## wurtzite GaN, pair made of a sulfur atom occupying a nitrogen lattice site and a nitrogen monovacancy (S_{N}–V_{N}), global-minimum configuration found for each charge state
r²SCAN results
remark: the pair may not be bound; not checked against measurements
algebraically smallest eigenvalue of Pij, the elastic dipole tensor, in the +2 charge state with EF at the valence-band edge (positive if the crystal expands): 13.1 eV
intermediate principal value of the elastic dipole tensor (positive = expansive) for charge state +2, Fermi level at the VBM: 15.6 eV
maximum eigenvalue of the elastic dipole tensor Pij for q = +2 and EF = E_VBM (positive = expansive): 18.5 eV

## monoclinic HfO2 (space group P21/c), Nb on Hf's site next to Si on Hf's site, in its lowest form at each charge
HSE results
remark: not checked against measurements
algebraically smallest eigenvalue of Pij, the elastic dipole tensor, in the +1 charge state with EF at the valence-band edge (positive if the crystal expands): -21.2 eV
intermediate principal value of the elastic dipole tensor (positive = expansive) for charge state +1, Fermi level at the VBM: -3.9 eV
maximum eigenvalue of the elastic dipole tensor Pij for q = +1 and EF = E_VBM (positive = expansive): -0.3 eV

## diamond cubic Si, pair made of a substitutional arsenic dopant and a substitutional platinum dopant (As_{Si}–Pt_{Si}), global-minimum configuration found for each charge state
r²SCAN results
algebraically smallest eigenvalue of Pij, the elastic dipole tensor, in the 0 charge state (positive if the crystal expands): -7.8 eV
intermediate principal elastic dipole component, charge 0 (sign convention: positive = expansive): -0.4 eV
highest principal component of the elastic dipole tensor, P_max (charge state 0, positive for expansion of the host): 9.3 eV

## 4H-SiC, niobium atom occupying a silicon lattice site (Nb_{Si}), global-minimum configuration found for each charge state
HSE results
remark: not checked against measurements
algebraically smallest eigenvalue of Pij, the elastic dipole tensor, in the -1 charge state with EF at the valence-band edge (positive if the crystal expands): 9.4 eV
intermediate principal value of the elastic dipole tensor (positive = expansive) for charge state -1, Fermi level at the VBM: 16.2 eV
maximum eigenvalue of the elastic dipole tensor Pij for q = -1 and EF = E_VBM (positive = expansive): 16.2 eV

## α-Al₂O₃ (space group R3̄c), pair made of a nitrogen atom occupying an oxygen lattice site and a zinc atom occupying an aluminum lattice site (N_{O}–Zn_{Al}), global-minimum configuration found for each charge state
DD-r²SCAN results
remark: the pair may not be bound; not checked against measurements
algebraically smallest eigenvalue of Pij, the elastic dipole tensor, in the -2 charge state with EF at the valence-band edge (positive if the crystal expands): 4.5 eV
intermediate principal value of the elastic dipole tensor (positive = expansive) for charge state -2, Fermi level at the VBM: 23.4 eV
maximum eigenvalue of the elastic dipole tensor Pij for q = -2 and EF = E_VBM (positive = expansive): 25.0 eV

## quartz (SiO₂) (space group P3₂21), pair made of a magnesium atom occupying a silicon lattice site and a magnesium atom occupying a silicon lattice site (Mg_{Si}–Mg_{Si}), global-minimum configuration found for each charge state
HSEsol results
remark: the supercell may bias an open shell's anisotropy; depends on the cell's size; not checked against measurements
algebraically smallest eigenvalue of Pij, the elastic dipole tensor, in the -1 charge state with EF at the valence-band edge (positive if the crystal expands): -2.8 eV
intermediate principal value of the elastic dipole tensor (positive = expansive) for charge state -1, Fermi level at the VBM: 6.9 eV
maximum eigenvalue of the elastic dipole tensor Pij for q = -1 and EF = E_VBM (positive = expansive): 13.9 eV